Simulation summary

Ag5Se2F2 (C2/m) / r²SCAN / plasma frequency 1.65 eV / rms Fermi velocity 2.49 ×10⁵ m/s / resistivity times mean free path 47.2 ×10⁻¹⁶ Ω m² / lowest plasma frequency 1.23 eV / highest plasma frequency 2.12 eV / resistivity times mean free path along best axis 28.3 ×10⁻¹⁶ Ω m²